Computed values

Fe3Sb2O4Br4 [Cmce]; r²SCAN+U+rVV10 (remark: the magnetic order is undecided); magnetization M: 0.00 μB per atom
tetragonal magnesium mercury selenide MgHgSe2 [I-42d]; r²SCAN+rVV10; mass density: 5.80 g/cc; energy relative to the most stable decomposition products: 36 meV atom⁻¹; energy of cohesion: 2.82 eV/atom